Computed values

[PET-MAD] (110) tetragonal Ti5Re3Ru surface (I4mm, tetragonal): adsorption energy of whole CH4 by a learned potential, which relaxed the structures = -0.29 eV
[DD-r²SCANH with spin-orbit coupling] tetragonal NaTlCd2Te4 (I-42m, tetragonal): excess of the least direct gap over the band gap by DD-r2SCANH = 0.00 eV
[r2SCAN meta-GGA] rhombohedral NaBa4Lu3H6O6 (R-3, rhombohedral): energy of formation = -2.09 eV/atom
[r2SCAN meta-GGA] cubic CoRh6Pd (Fm-3m, cubic): energy of formation = 0.06 eV/atom
[r2SCAN meta-GGA] AcRuGe3 (Pm-3n): volume = 20.4 Å³/atom
[r²SCAN+rVV10] (1-10) triclinic Cu6Ga6Te5Se7 surface (P1, triclinic): surface energy = 0.52 J/m2
[r2SCAN meta-GGA] rhombohedral NaZr2N2Cl2 (R-3m, rhombohedral): computed band gap = 0.00 eV
[r2SCAN meta-GGA] monoclinic Ag2Hg2SiSe3S2 (C2, monoclinic): density = 6.32 g/cm³, cohesive energy = 2.82 eV/atom
[r2SCAN meta-GGA] Sr2CeOsO6 (P21/c): largest atomic moment = 1.00 μB, magnetisation = 0.00 T, lead of parallel spins over the best other order = -2 meV per magnetic atom
[r2SCAN meta-GGA] Pd5Pb (R-3m): bulk modulus = 157 GPa
[r2SCAN meta-GGA] (116) tetragonal MgPt4Ga surface (I4/mmm, tetragonal): work function = 4.92 eV
[HSE06 hybrid DFT] monoclinic ordered ZnSnAs0.5P1.5 (C2, monoclinic): computed band gap = 1.40 eV